Computed values

* Zr3O (P6322), Zn_Zr defect, on 1 of 18 sublattice sites: TM density of states within about 0.4 eV of the Fermi level 0.676 states/eV per atom
* TiMoCoAl (F-43m), W substituting for Mo, 1 in 8: PBEsol density of states within about 0.4 eV of the Fermi level 1.206 states/eV per atom, spin polarisation near the Fermi level 0.12 %, net spin moment of the cell 20.57 μB, largest spin moment on one atom 1.248 μB
* Pt5S3Se6Te (P3m1), neutral Se vacancy (site 5 of 6), 45-atom cell: GFN1-xTB (tight binding) density of states within about 0.4 eV of the Fermi level 0.328 states/eV per atom
* La3NiCu3 (P-1): r2SCAN density of states within about 0.4 eV of the Fermi level 0.718 states/eV per atom
* Ta3Mo2 (I4/mmm): LDA density of states within about 0.4 eV of the Fermi level 0.893 states/eV per atom
* Sc4NiCu3 (P4/mmm), neutral V_Sc defect (8-fold site), periodic cell with 32 atoms: r2SCAN density of states within about 0.4 eV of the Fermi level 0.709 states/eV per atom
* Zr6FeSb2 (P31m), Ta substituting for Zr (14-fold site), 1 in 18: r2SCAN+SOC density of states within about 0.4 eV of the Fermi level 0.867 states/eV per atom
* HfTaSi2C4 (P3m1), N_C defect (next to 3 Hf and 1 Ta), 6.25% N substitution: PBEsol+SOC density of states within about 0.4 eV of the Fermi level 0.245 states/eV per atom
* Nb2Mo2CN3 (P3m1): AM05 density of states within about 0.4 eV of the Fermi level 0.418 states/eV per atom
* TaNbAu (Ima2): v2-sregTM density of states within about 0.4 eV of the Fermi level 0.906 states/eV per atom
* LaCoAl (Pbcm): r2SCAN+rVV10 density of states within about 0.4 eV of the Fermi level 0.694 states/eV per atom
* Ti7NbN8 (R-3m), H_N defect (site 2 of 4), 4.17% H substitution: MS-PBEl density of states within about 0.4 eV of the Fermi level 0.399 states/eV per atom
* In7As2Sb5 (C2/m), Ge_As defect, on 1 of 6 sublattice sites: PBEsol (remark: doubtful: it relaxed to a cell whose proportions differ from the given one's by over 8%) density of states within about 0.4 eV of the Fermi level 0.532 states/eV per atom
* TaPt2SSe5 (P3m1), neutral Pt vacancy (next to 3 S and 3 Se), 36-atom cell: r2SCAN+D3(BJ) density of states within about 0.4 eV of the Fermi level 0.439 states/eV per atom
* Mg3La4 (Cmmm), neutral V_Mg defect (site 2 of 2), periodic cell with 28 atoms: rMS-RPBEl density of states within about 0.4 eV of the Fermi level 1.415 states/eV per atom
* SnGe7 (C2/m), neutral Ge-on-Sn antisite, 32-atom cell: GFN1-xTB (tight binding) density of states within about 0.4 eV of the Fermi level 0.067 states/eV per atom
* Pt5In (C2/m), neutral V_In defect, periodic cell with 36 atoms: HSE03 density of states within about 0.4 eV of the Fermi level 0.807 states/eV per atom
* SnSi3CGe3 (Pm), P_Ge defect (site 3 of 6), on 1 of 12 sublattice sites: r2SCAN+SOC density of states within about 0.4 eV of the Fermi level 0.099 states/eV per atom
* Sc2Cu3 (I4/mmm): AM05 density of states within about 0.4 eV of the Fermi level 0.662 states/eV per atom
* TaIr (Pmma): r2SCAN+D3(BJ)-ATM density of states within about 0.4 eV of the Fermi level 0.725 states/eV per atom
* Ta3NbV2C6 (P4mm), neutral v_C defect (next to 1 Nb and 5 Ta), periodic cell with 48 atoms: r2SCAN+SOC density of states within about 0.4 eV of the Fermi level 0.437 states/eV per atom
* MoPtNi4 (F-43m), neutral V_Pt defect, periodic cell with 24 atoms: rev-vdW-DF2 density of states within about 0.4 eV of the Fermi level 1.050 states/eV per atom
* Zr6AlO (R-3), neutral Al vacancy, 32-atom cell: SG4 density of states within about 0.4 eV of the Fermi level 1.026 states/eV per atom
* Ta4WC2N3 (Cm): HSEsol density of states within about 0.4 eV of the Fermi level 0.278 states/eV per atom
* ZrCu2Ga (P63/mmc), Ti_Zr defect, on 1 of 8 sublattice sites: r2SCAN+SOC density of states within about 0.4 eV of the Fermi level 0.414 states/eV per atom
* ScZrCu10 (Pmmm), neutral B_i defect, periodic cell with 24 atoms: LDA density of states within about 0.4 eV of the Fermi level 0.547 states/eV per atom
* MgIn2Bi (P4/mmm), Cd_In defect, on 1 of 16 sublattice sites: LDA (remark: doubtful) density of states within about 0.4 eV of the Fermi level 0.417 states/eV per atom
* TiCoAl (P63/mmc), Zn substituting for Al (site 1 of 2), 1 in 12: PBEsol (remark: doubtful: the average over energy may be far from the value at the Fermi level itself, and can even change the other way) density of states within about 0.4 eV of the Fermi level 0.409 states/eV per atom
* AgCuAl6 (Fm-3m), Pt_Cu defect, on 1 of 4 sublattice sites: PBEsol (remark: doubtful) density of states within about 0.4 eV of the Fermi level 0.379 states/eV per atom
* Pd3B (Pnma): rev-vdW-DF2 density of states within about 0.4 eV of the Fermi level 0.391 states/eV per atom
* BaNbP2O8 (P-3m1), Si_P defect, on 1 of 6 sublattice sites: OFR2 density of states within about 0.4 eV of the Fermi level 0.336 states/eV per atom
* Sn2Pt2S3Se5 (P3m1), In_Pt defect (next to 6 Se), on 1 of 6 sublattice sites: optB86b-vdW density of states within about 0.4 eV of the Fermi level 0.246 states/eV per atom